At the DFT (r2SCAN) level, CaCu3Al2 [Cmcm] shows a first-neighbor distance r(Cu–Al) of 2.46 Å, a closest Cu–Cu contact distance of 2.47 Å and a first-neighbor distance r(Ca–Cu) of 3.06 Å.
According to DFT (r2SCAN), monoclinic ZnIn6Ga3 [P2_1/c] has a first-neighbor distance r(Zn–Ga) of 2.66 Å, a first-neighbor distance r(In–Ga) of 2.80 Å and a first-neighbor distance r(Zn–In) of 2.81 Å.